First-principles data

DFT (r2SCAN) predicts that Au2ScRuO6 (space group Amm2, orthorhombic) has a net moment of 0.00 μB per atom.

DFT (r2SCAN) predicts that FePd6Au (space group I41/amd, tetragonal) has a net moment of 0.64 μB per atom.

r²SCAN+U+rVV10 predicts that CrMoF7 (space group P21/c, monoclinic) has a net moment of 0.00 μB per atom.

r²SCAN+rVV10 gives CoHf2Se6 (space group C2/m) a net moment of 0.00 μB per atom.